Computed values

crystal  symmetry  functional  formation energy [eV per atom]
PtCu3Al4  Im-3m  PBEsol  -0.40